Computed values

HSE06 hybrid DFT predicts that MgCdAgInS4 (space group Cm) has a Mg2AgInS4–Cd2AgInS4 mixing energy (Cm endmembers as reference) of -0.606 meV per atom.